Simulation summary

the gas-phase dissociative electron attachment e⁻ + AsH(iPr) → AsH + iPr⁻ was studied in PBE0-D3(BJ)//ωB97X-D3(BJ) (remark: not checked against measurements), where its thermochemical threshold energy at 0 K equals 2.65 eV.

Within PBE0-D3(BJ)//ωB97X-D3(BJ), the gas-phase dissociative electron attachment e⁻ + MoO(NMe2)2 → MoO(NMe2) + NMe2⁻ (remark: not checked against measurements) is found to have a thermochemical threshold energy at 0 K of 2.66 eV.

the gas-phase ion-pair formation e⁻ + Si(iBu)F2 → SiF2⁻ + iBu⁺ (rearranged) + e⁻ was studied in ωB97M-V//ωB97X-D3(BJ) (remark: not checked against measurements), where its thermochemical threshold energy at 0 K equals 7.65 eV.

Within CCSD(T)//ωB97X-D3(BJ), gas-phase negative ion formation via e⁻ + WH5 → WH4 + H⁻ (remark: not checked against measurements) is found to have a thermochemical threshold energy at 0 K of 1.65 eV.

Within r2SCAN-D4//ωB97X-D3(BJ), the gas-phase dissociative electron attachment e⁻ + Rh(Me-amd)(C2H4) → Rh(Me-amd)⁻ + C2H4 (Me-amd: N,N'-dimethylacetamidinato) (remark: not checked against measurements; a ground state's spin is unsure) is found to have a thermochemical threshold energy at 0 K of 1.75 eV.

Within CCSD(T)//ωB97X-D3(BJ), the gas-phase ion-pair dissociation e⁻ + GeOBr2 → GeOBr⁺ (rearranged) + Br⁻ + e⁻ (remark: not checked against measurements) is found to have a thermochemical threshold energy at 0 K of 8.41 eV.

the gas-phase dissociative ionization e⁻ + SnMe2Br → SnMe2⁺ + Br + 2 e⁻ was studied in CCSD(T)//ωB97X-D3(BJ) (remark: not checked against measurements), where its thermochemical threshold energy at 0 K equals 10.15 eV.

the gas-phase dissociative electron attachment e⁻ + MoO(acac)2 → MoO(acac)⁻ + acac (acac: acetylacetonato) was studied in B2GP-PLYP-D3(BJ)//ωB97X-D3(BJ) (remark: not checked against measurements), where its thermochemical threshold energy at 0 K equals 3.69 eV.

the gas-phase ion-pair formation e⁻ + MgCp(SMe) → Mg(SMe)⁺ + Cp⁻ + e⁻ was studied in B2GP-PLYP-D3(BJ)//ωB97X-D3(BJ) (remark: not checked against measurements), where its thermochemical threshold energy at 0 K equals 8.77 eV.

the electron-impact fragmentation of MoI5 gas into the cation MoI4⁺ and the atomic anion I⁻ was studied in CCSD(T)//ωB97X-D3(BJ) (remark: not checked against measurements; some of this molecule's thresholds have a large triples correction), where its thermochemical threshold energy at 0 K equals 5.54 eV.

the gas-phase ion-pair formation e⁻ + AlMe2(O2CH) → AlMe2⁺ + O2CH⁻ + e⁻ was studied in B2GP-PLYP-D3(BJ)//ωB97X-D3(BJ) (remark: not checked against measurements), where its thermochemical threshold energy at 0 K equals 8.63 eV.

dissociative electron attachment to gas-phase MgH yielding H⁻ and Mg was studied in r2SCAN-D4//ωB97X-D3(BJ) (remark: not checked against measurements), where its thermochemical threshold energy at 0 K equals 0.85 eV.

the gas-phase dissociative electron attachment e⁻ + RhCp(CO)(NCMe) → RhCp(CO)⁻ + MeCN (NCMe: acetonitrile) was studied in ωB97M-V//ωB97X-D3(BJ) (remark: not checked against measurements), where its thermochemical threshold energy at 0 K equals -0.19 eV.

the gas-phase dissociative ionization e⁻ + GeH2(NMe2)2 → GeH(NMe2)2⁺ + H + 2 e⁻ was studied in PBE0-D3(BJ)//ωB97X-D3(BJ) (remark: not checked against measurements), where its thermochemical threshold energy at 0 K equals 9.13 eV.

Within PBE0-D3(BJ)//ωB97X-D3(BJ), the gas-phase ion-pair formation e⁻ + HtBu-amd → tBu-amd⁺ (rearranged) + H⁻ + e⁻ (parent molecule: N,N'-di-tert-butylacetamidine) (remark: not checked against measurements) is found to have a thermochemical threshold energy at 0 K of 8.66 eV.

Within ωB97M-V//ωB97X-D3(BJ), the gas-phase dissociative ionization e⁻ + Ir(iPr-amd)(CO) → Ir(iPr-amd) + CO⁺ + 2 e⁻ (iPr-amd: N,N'-diisopropylacetamidinato) (remark: not checked against measurements) is found to have a thermochemical threshold energy at 0 K of 17.21 eV.

the gas-phase dissociative electron attachment e⁻ + SiMe4 → SiMe3 + CH3⁻ was studied in CCSD(T)//ωB97X-D3(BJ) (remark: not checked against measurements), where its thermochemical threshold energy at 0 K equals 3.88 eV.

the gas-phase ion-pair formation e⁻ + AlCl2(dmp) → AlCl2⁻ + dmp⁺ (rearranged) + e⁻ (dmp: 3-dimethylaminopropyl) was studied in B2GP-PLYP-D3(BJ)//ωB97X-D3(BJ) (remark: not checked against measurements), where its thermochemical threshold energy at 0 K equals 7.42 eV.

Within ωB97M-V//ωB97X-D3(BJ), the gas-phase dissociative ionization e⁻ + Ge(vinyl) → Ge + C2H3⁺ + 2 e⁻ (remark: not checked against measurements; an atom's spin-orbit lowering may be too small) is found to have a thermochemical threshold energy at 0 K of 11.47 eV.

Within B2GP-PLYP-D3(BJ)//ωB97X-D3(BJ), the gas-phase dissociative electron attachment e⁻ + BHMe2 → BHMe + CH3⁻ (remark: not checked against measurements) is found to have a thermochemical threshold energy at 0 K of 4.41 eV.

Within r2SCAN-D4//ωB97X-D3(BJ), gas-phase negative ion formation via e⁻ + CCl2I2 → CCl2I + I⁻ (remark: not checked against measurements) is found to have a thermochemical threshold energy at 0 K of -1.62 eV.

the gas-phase dissociative electron attachment e⁻ + In(allyl) → In + allyl⁻ was studied in B2GP-PLYP-D3(BJ)//ωB97X-D3(BJ) (remark: not checked against measurements; a structure keeps a stray imaginary mode), where its thermochemical threshold energy at 0 K equals 1.51 eV.

loss of a neutral Hf atom on electron ionization of gaseous Hf(NCO) to leave NCO⁺ and 2 free electrons was studied in ωB97M-V//ωB97X-D3(BJ) (remark: not checked against measurements; an atom's spin-orbit lowering may be too small), where its thermochemical threshold energy at 0 K equals 16.90 eV.

Within PBE0-D3(BJ)//ωB97X-D3(BJ), the gas-phase dissociative electron attachment e⁻ + TiCl4(SMe2) → TiCl3(SMe2)⁻ + Cl (remark: not checked against measurements) is found to have a thermochemical threshold energy at 0 K of 1.62 eV.